Simulation summary

Calculations on D023 Ag3Mg (I4/mmm, #139) with PBEsol yield an E_f of -0.2 eV atom⁻¹.

With HSE06, we obtain for Ti_Sn in a sheet of SnZrHfS6 (substitution level 1/4) a computed widest gap in the density of states around EF of 1.636 eV and a computed electronic gap between occupied and empty levels of 1.636 eV.

Calculations on Ni3PdPt2Fe2 (P4mm, #99) with GAM yield a density of states within about 0.4 eV of the Fermi energy of 0.878 states/eV per atom, a degree of spin polarisation around EF of -61.85 % and a largest atomic spin magnetic moment of 3.308 Bohr magnetons.

With MACE-MPA-0 (machine-learned potential), we obtain for Cu3GeO4 (Pmn21, #31) (remark: without LO-TO splitting) a highest phonon wavenumber at q = 0 (without LO–TO splitting) of 689 cm⁻¹.

Calculations on CdPSe2S (C2/m) with rVV10 yield an E_f of -0.4 eV atom⁻¹.

With HISS, we obtain for a (010)-oriented surface of Bi2In2Ba2P (C2/m, #12) (film thickness 10.8 Å) (remark: doubtful) a density of states within about 0.2 eV of the Fermi energy of 0.248 states/eV per atom.

Calculations on Sn4RbCsBr10 (I422, #97) with PBEsol yield a V/N of 32 Å³/atom.

With HISS, we obtain for a (100)-oriented surface of Al5P3Sb2 (Imm2, #44) (film thickness 4.1 Å) a computed energy gap of 2.9 eV.

Calculations on a (100)-oriented surface of Ir2CeGe2 (P4/nmm, #129) (film thickness 6.3 Å) with PBEsol (remark: doubtful: the cell's symmetry or starting geometry may have kept it from a lower structure) yield a net magnetization of 0.1 Bohr magnetons per atom.

With LDA, we obtain for Li2HCl (R-3m, #166) (remark: doubtful: it includes the strain energy of another functional's geometry) an E_f of -1.2 eV atom⁻¹.

With rev-vdW-DF2, we obtain for USSe (Pnma, #62) a computed energy gap of 0.0 eV.

With PBEsol, we obtain for neutral H_i in In2LaKCl6 (R3, #146) (30-atom supercell) a total magnetic moment per cell of 1 Bohr magnetons and a largest atomic spin magnetic moment of 0.123 Bohr magnetons.